Computed values

SnGe5SeTe5 in Pm, Cu substituting for Sn, 1 in 4 / r2SCAN+rVV10 (remark: doubtful: it includes the strain energy of another functional's geometry) / substitution energy 0.6 eV
Sr3Sn2O7 (strontium tin oxide) in Cmcm, substitutional gold on the tin site, 1 in 4 / DFT (LDA) (remark: doubtful: it includes the strain energy of another functional's geometry) / substitution energy 6.2 eV
TiMoCN in P-3m1, Zr substituting for Ti (next to 6 N), 1 in 8 / DFT-PBEsol / substitution energy 0.6 eV
ThSi2-type yttrium disilicide in I4_1/amd, substitutional lead on the silicon site, 1 in 20 / MACE-MPA-0 (machine-learned potential) / substitution energy 2.0 eV
TaNb2WS8 in R3m, Br substituting for S (site 5 of 8), 1 in 24 / optB88-vdW (remark: doubtful: it includes the strain energy of another functional's geometry) / substitution energy -0.2 eV
ordered RuCl2.5I0.5 in Amm2, substitutional tin on the ruthenium site, 1 in 8 / rVV10 / substitution energy -0.6 eV
Mn2Ni3Si (manganese nickel silicide) in P6_3/mmc, substitutional germanium on the silicon site, 1 in 6 / DFT-r2SCAN / substitution energy 0.7 eV
In2GaBAs4 in Pm, substitutional selenium on the arsenic site (site 7 of 8), 1 in 16 / MACE-MPA-0 (machine-learned potential) / substitution energy -0.5 eV
rock salt zirconium mononitride, substitutional iron on the zirconium site, 1 in 16 / r2SCAN+rVV10 / substitution energy 3.7 eV
CuB2C8N8, P substituting for N (site 1 of 3) in a sheet, 1 in 8 / DFT-PBEsol / substitution energy 1.3 eV
Cu3PSe4 (copper selenophosphate) in I-42m, substitutional molybdenum on the phosphorus site, 1 in 5 / r2SCAN+D3(BJ) / substitution energy -0.4 eV
Cu2CdSnSe2Te2 in Fmm2, As substituting for Te, 1 in 8 / PET-OMat-S (machine-learned potential) / substitution energy 0.6 eV
MnGa12 intermetallic in Im-3, substitutional copper on the manganese site, 1 in 4 / DFT-PBEsol (remark: doubtful) / substitution energy 0.5 eV
LaYNi2Ge4 (lanthanum yttrium nickel germanide) in C2, substitutional antimony on the germanium site (site 1 of 4), 1 in 16 / DFT (LDA) (remark: doubtful: it includes the strain energy of another functional's geometry) / substitution energy 0.5 eV
Sc3S4 (scandium sulfide) in P-1, substitutional selenium on the sulfur site (4-fold site), 1 in 16 / DFT-r2SCAN / substitution energy 0.5 eV
Sn3Pt2S8Se2 in P3m1, As substituting for S (site 5 of 8), 1 in 24 / TM (remark: doubtful: it includes the strain energy of another functional's geometry) / substitution energy 0.8 eV